Computed values

* YF3(010), top Y atom (originally bonded to 8 F) carrying 1 Br (the surface has 1 F fewer), 1.66 nm² cell: r²SCAN+rVV10 Bader atomic charge of Y 2.39 e, Y atom outward displacement -0.01 Å, bond length from the Y atom to its nearest bonded surface atom 2.22 Å, residual coordination number of the Y atom to the surface 7